First-principles data

According to r²SCAN, Ba2V2O5(101) surface (P4/mmm, #123) has a γ_surf of 0.86 J/m².

At the r²SCAN+U level, LiBa4CuO4(CO3)2 (I-42m, #121) shows a mass density of 5.27 g/cm3 and an E_hull (compound itself excluded from the hull) of -27 meV atom⁻¹.

According to r²SCAN, NaPt3O6 (Cmmm, #65) has an elastic shear modulus of 72 GPa and a Young's modulus of 191 GPa.

At the DD-r²SCANH with spin-orbit coupling level, AgZn2GaS4 (I-42m, #121) shows a theoretical E_gap of 3.17 eV.

According to r²SCAN, Cs4SrSn3Se9 (R3, #146) has a formation enthalpy of -1.15 eV/atom.

At the RPBE level, CsZnBi(11-21) surface (P-6m2, #187) shows a γ_surf of 0.16 J/m².

According to r²SCAN, Zr14Al28C34F (R3, #146) (spin-paired calculation) has a formation enthalpy of -0.57 eV/atom.

At the DFT-LDA level, Ca3YNi8 (R3m, #160) shows a mass density of 6.67 g/cm3, an E_hull (compound itself excluded from the hull) of 2 meV atom⁻¹ and a DOS at the Fermi level of 1.22 per eV per atom.

According to r²SCAN, Nb3C2 (Fddd, #70) has a formation enthalpy of -0.63 eV/atom.

According to r²SCAN, TlSn2Te3 (Immm, #71) has an atomic volume of 32.6 Å³ per atom.

At the r²SCAN level, the (101) surface of Tl3ZnCl5 (I4/mcm) shows an ionization potential (IP) of 6.83 eV.

According to r²SCAN, Fe4Ag(001) surface (Fmmm, #69) has a γ_surf of 1.25 J/m².

According to r²SCAN, V3Rh2 (I4/mmm, #139) has a formation enthalpy of -0.30 eV/atom.

According to r²SCAN, CoFeTi4S8 (P-1) has a B0 of 75 GPa.

At the r²SCAN+U level, Ni2InSbO6 (R3, #146) shows an elastic shear modulus of 84 GPa and a Young's modulus of 218 GPa.

According to HSE, Sr23SnNb4O32 (Cm) has a mass density of 4.83 g/cm3 and an E_hull (compound itself excluded from the hull) of 96 meV atom⁻¹.

According to r²SCAN+rVV10, stannite Cu2HgGeTe4(110) surface has a γ_surf of 0.50 J/m².

At the r²SCAN level, Fe3CuN(100) surface (Pm-3m, #221) shows a γ_surf of 1.71 J/m².

At the GGA-PBEsol level, Sr3AuZr4(AsO4)8 (P1) shows a formation enthalpy of -2.04 eV/atom.

At the r²SCAN level, ZrTaN(001) surface (P4/nmm, #129) (slab: large) shows a meta-GGA (r2SCAN) adsorption energy for *F of -2.198 eV.

At the HSE level, Na2UGeO6 (P42/m, #84) shows a formation enthalpy of -2.49 eV/atom.

At the r²SCANh level, Ga8TaNb7O32 (Cm, #8) shows a theoretical E_gap of 4.97 eV.

According to r²SCAN+U, Cs2NiO2 (I4/mmm, #139) has a largest local moment of 1.34 Bohr magnetons, a saturation magnetisation μ_0M_s of 0.00 T and an E(lowest non-FM order) − E(FM) of -3 meV per magnetic atom.

At the r²SCAN level, HfCoZn(011) surface (Imma, #74) (slab: large) shows a meta-GGA (r2SCAN) adsorption energy for *F of -3.143 eV.